Compound, Symmetry, Theory, Remark, Density of states within about 0.2 eV of the Fermi energy [states/eV per atom]
ordered GaSb₀.₇₅P₀.₂₅, "P4̄3m, #215", PBE+D3(BJ), doubtful, 0.018